| Formula | Space group | System | Functional | Remark | d_min(Cl–As), q = +3 [Å] |
|---|---|---|---|---|---|
| monoclinic As2Se3 | P21/c | interstitial Cl | DD-RSH-CAM | the guest may have taken a host atom's site; this charge state isn't settled | 2.23 |